Calculated properties

Si(100)(2×1)-H (one H atop each dimer atom) with 6.8 Br per nm² substituted for H, surface unit cell of 1.18 nm²; r2SCAN+rVV10 (remark: from a provisional projection); baseline mean ICOHP per surviving Si–Si back bond, prior to modification, surface Si that goes on to bond 1 added Br -5.35 eV; ICOHP_avg,after of retained Si–Si back bonds for surface Si coordinated by 1 added Br -5.28 eV